According to PBEsol on r2SCAN geometries, one impact of a neutral 15 eV Ar atom on Si(100)-(2×1) surface with all dimers doubly occupied by Br (one per dimer atom) (incident along the normal, aimed at a point 0.1 Å from the middle of the widest gap between the top atoms, on a line that passes 1.90 Å from Si 1.2 Å below the top and 0.15 Å from Si 2.5 Å below the top, slab at 0 K) (remark: not checked against measurements; a longer run might end differently; one trajectory, not a mean; too near zero to tell its sign) has a lasting energy change (of the relaxed slab holding the Ar and whatever left it, at rest, over the untouched slab and the free projectile) of -0.05 eV.